[r²SCAN+rVV10] a regular Si-O bond near the interface of HfO2/SiO2 on Si0.75Ge0.25(001) strained to Si, 1.7 Å into the amorphous SiO2 from interface 1, the upper (001) face of Si0.75Ge0.25 against SiO2, total charge 0, reaction: among the atoms of Si-O + H2O, a step that breaks Hf-O and O-H and forms O-H and Si-O (remark: one path at one site in one model; an end point may not be fully relaxed; not checked against measurements): ΔEIS vs. neutral site + H2O(g) = -1.84 eV, relative energy of the final state (zero: separated neutral site and H2O gas molecule) = 0.53 eV
[r²SCAN+rVV10] a regular Si-O bond near the interface of SiO2 on the polar faces of 4H-SiC (model 3), 0.2 Å into the amorphous SiO2 from interface 1, the Si face, (0001), of 4H-SiC against SiO2, total charge 0, reaction: Si-O + H2O → Si-OH + H-O (remark: one path at one site in one model; not checked against measurements): ΔEIS vs. neutral site + H2O(g) = -0.52 eV, relative energy of the final state (zero: separated neutral site and H2O gas molecule) = -0.68 eV